Calculated properties

hexagonal Zr6FeGe2 [P-62m] by r2SCAN meta-GGA → ε″ (interband, 3 eV) 13, ε″ (interband, 5 eV) 10
NiBi3 [Im-3] by r2SCAN+rVV10 → ε″ (interband, 3 eV) 16, ε″ (interband, 5 eV) 5.4